Computed values

Co diffusion along the Σ5 (310)[001] symmetric tilt grain boundary in fcc Cu by r²SCAN (remark: this method missed its lab check) -> energy of substitutional Co relative to the lowest-energy Co configuration there 0.00 eV, relative stability of the Co_Cu–V_Cu pair (energy above the most stable Co state there) 0.69 eV, E(Co interstitial or interstitialcy) − E(most stable Co state there) 0.31 eV
Co diffusion along the coincidence interface of Ru(0001) with Si-terminated 3C-SiC(111), matched at 4:3 surface cells, rotated by 30°, SiC strained by 1.4% and 1.4% by RPBE (remark: the same calculation in r2SCAN missed its lab check; an idealized interface) -> energy of substitutional Co relative to the lowest-energy Co configuration there 0.00 eV, relative stability of the Co_Ru–V_Ru pair (energy above the most stable Co state there) 1.75 eV, E(Co interstitial or interstitialcy) − E(most stable Co state there) 1.83 eV